- HfO<sub>2</sub>(001) (monoclinic, hydroxylated, bridging OH at 7.6 nm⁻²), surface Hf atom (bonded to 6 O, and to N of the adsorbate; 1.0 Å below the adsorbate-free surface's top heavy atom; one of 2 alike) beside intact adsorbed Hf(NMe2)4, at a coverage of 0.95/nm²: HSE06 ΔSCF on r²SCAN+rVV10 geometries (remark: its lab check passed, but had no case like this; at best metastable, as a reacted form is lower; less sure for a transition metal in a compound) binding energy offset of the hafnium 4f7/2 photoemission peak from the substrate's own peak -0.13 eV